First-principles data

Tl2Cd2TeO6 in C2/m by r2SCAN => field gradient Vzz (Tl) -11.7 ×10²¹ V/m², field gradient's asymmetry (Tl) 0.01, field gradient Vzz (Cd) 8.29 ×10²¹ V/m², field gradient's asymmetry (Cd) 0.41, field gradient Vzz (Te) 3.83 ×10²¹ V/m², field gradient's asymmetry (Te) 0.74
CeAg3Cl8 in R-3m, No. 166 by r2SCAN+rVV10 => nearest neighbours (Ag–Cl) 2.54 Å, nearest neighbours (Ce–Cl) 2.65 Å
Cs2CaRuH6 in P-3m1, No. 164 by r2SCAN with spin–orbit coupling => valence split off energy 0.15 eV, valence spin splitting 0.00 meV, valence spin splitting coefficient α 0.00 eV Å, conduction spin splitting 0.00 meV, conduction spin splitting coefficient α 0.00 eV Å
AgCu3Se2 in C2/m, No. 12 by r2SCAN => electrons per atom (filled shells, Ag 4d) 9.9, band centre from the Fermi level (filled shells, Ag 4d) -4.46 eV, electrons per atom (filled shells, Cu 3d) 9.8, band centre from the Fermi level (filled shells, Cu 3d) -2.92 eV, electrons per atom (filled shells, Se 4p) 4.8, band centre from the Fermi level (filled shells, Se 4p) -4.03 eV
Y2Pd12Ga7 in P-3, No. 147 by r2SCAN => electrons per atom (filled shells, Ga 4p) 2.1, band centre from the Fermi level (filled shells, Ga 4p) -3.42 eV
YV2Co10 in Immm, No. 71 by r2SCAN => volume 12 Å³/atom
BaTh2S5 in P21/c, No. 14 by r2SCAN+rVV10 => distance to the next valence band 0.05 eV
KNaCuBr4 in P-1 by r2SCAN+rVV10 => electron density of states mass 6.6 m_e, effective density of conduction states at 300 K 4.3e+20 per cm³, distance to the next conduction band of its spin 0.01 eV, hole mass 10 m_e, hole density of states mass 7.6 m_e, effective density of valence states at 300 K 5.3e+20 per cm³
Sc3PtIn3Sn2 in P-62m by r2SCAN => computed band gap 0.0 eV
CrVS3 in R-3 by r2SCAN => net moment 0.0 μB/atom
Y2Ir4CuGe3 in P-4m2, No. 115 by r2SCAN => elastic constant (C11) 228 GPa, elastic constant (C12) 143 GPa, elastic constant (C13) 148 GPa, elastic constant (C33) 239 GPa, elastic constant (C44) 40.5 GPa, elastic constant (C66) 67.1 GPa
Rh2Al in Pnma, No. 62 by r2SCAN => absorption of a small sphere in water (400 to 700 nm) 13 μm²/μm³, absorption of a small sphere in water (700 to 1350 nm) 3.3 μm²/μm³